| Compound | Space group | System | Method | Remark | Result |
|---|---|---|---|---|---|
| C | Fd-3m | As on C's site next to O on C's site | r²SCAN | As_C–O_C(-1) is lower with its parts further apart | binding energy for As_C[0] + O_C[−1] → (As_C–O_C)[−1] (positive if bound) 5.02 eV |
| 4H-SiC | P63mc | Cl on C's site next to Sc on Si's site | HSE | - | binding energy for Cl_C[+3] + Sc_Si[−1] → (Cl_C–Sc_Si)[+2] (positive if bound) 2.25 eV; binding energy for Cl_C[+2] + Sc_Si[−1] → (Cl_C–Sc_Si)[+1] (positive if bound) 1.86 eV; binding energy for Cl_C[+1] + Sc_Si[−1] → (Cl_C–Sc_Si)[0] (positive if bound) 1.40 eV; binding energy for Cl_C[0] + Sc_Si[−1] → (Cl_C–Sc_Si)[−1] (positive if bound) 0.96 eV; binding energy for Cl_C[−1] + Sc_Si[−1] → (Cl_C–Sc_Si)[−2] (positive if bound) 0.74 eV |
| alpha-quartz SiO2 | P3221 | C on O's site next to interstitial H | HSE | - | binding energy for C_O[0] + H_i[+1] → (C_O–H_i)[+1] (positive if bound) 1.00 eV; binding energy for C_O[−1] + H_i[+1] → (C_O–H_i)[0] (positive if bound) 4.51 eV; binding energy for C_O[0] + H_i[−1] → (C_O–H_i)[−1] (positive if bound) 4.50 eV |
| germanium (Ge) | - | substitutional Si atom complexed with a substitutional C atom | HSE | - | binding energy for C_Ge[0] + Si_Ge[0] → (C_Ge–Si_Ge)[0] (positive if bound) 0.11 eV |